1. O vacancy decorated with 2 H near the interface of amorphous SiO2 on amorphous InGaZnO4 (model no. 2), 2.3 Å deep in a-InGaZnO4, measured from interface 1: r²SCAN (remark: one site in one model; one charge is only metastable; the glass itself may hold the carrier; the passivant doesn't stay bonded at the defect; the defect moves or rebonds away from this site; an unsure charge correction; its depth differs with its charge; the same calculation in HSE06 missed its lab check) E_t − E_v (+4/+2), a-InGaZnO4 2.44 eV, E_t − E_v (+4/0), a-InGaZnO4 2.16 eV
2. an O vacancy with added 2 H near the interface of amorphous Al2O3 on amorphous InGaZnO4, 0.6 Å into the amorphous Al2O3 from interface 1: HSE (remark: one site in one model; one charge is only metastable; the passivant doesn't stay bonded at the defect; this method missed its lab check) E_t − E_v (+4/+2), a-InGaZnO4 2.73 eV